DFT results

A surface Zn atom (bonded to 4 O; 2.6 Å below the adsorbate-free surface's top heavy atom) beside intact adsorbed HfCl4 on OH-terminated amorphous InGaZnO4 (6.9 OH nm⁻²) (coverage 0.86 per nm²) was studied in r2SCAN on r2SCAN+rVV10 geometries (remark: one small patch, and a learned potential made the glass; the surface is metastable, as it has a lower form; a bond of the surface opens), where its Bader charge of Zn (ground state) equals 1.30 e and its Bader charge of Zn (with the core hole, counting its charge) equals 1.89 e.
The (N_O + H_i) complex in zinc monoxide (ZnO) (charge 0, atom: Zn with 3 O at 1.98 to 1.99 Å and 1 N at 2.02 Å, 2.0 Å from the defect) was studied in r2SCAN, where its Bader charge of Zn (ground state) equals 1.29 e and its change in the Bader charge of Zn (from the perfect crystal) equals 0.02 e.